Ti2CrS2Se4 [P3m1] by hybrid DFT (HSE06) => net moment 0.3 μB per atom
Pb4Sn2Sb2O13 [Imm2] by optB88-vdW => volume 15 Å³ per atom
AgAsO2 [C2], +0.5% uniaxial strain parallel to [001] by DFT-PBEsol => calculated smallest direct gap 2.492 eV
tetragonal BaTiO3, -1.5% (100) biaxial strain by DFT (LDA) => calculated smallest direct gap 1.887 eV [lab value: unstrained BaTiO3 (tetragonal, P4mm): smallest direct gap 3.05 eV (single crystal, 298 K, from k^2 extrapolation, optical absorption edge)]
rutile SnO2 [P42/mnm] by PBE+SOC => lowest optical phonon at the zone centre (negative if imaginary) 109.3 cm⁻¹
chalcopyrite CdGeAs2 [I-42d] by DFT-PBEsol => density 5.546 g/cm³, mean distance to the nearest neighbour 2.494 Å, lattice constant a 5.952 Å, lattice constant c 11.32 Å, mean distance from the Ge site to its 4 nearest neighbours 2.450 Å [lab value: density 5.6 g/cm³ (chalcopyrite, pycnometric), a = 5.943, c = 11.217 Å (tetragonal)]
Mo5Ni [P-6m2] by DFT-PBEsol => energy of formation 0.3 eV per atom
ScInN2 [P4/mmm], ε = +3.6% along [110], all other strain components zero by DFT-PBE => energy relative to the unstrained cell 12.51 meV/atom, uniaxial stress, positive in tension 8.899 GPa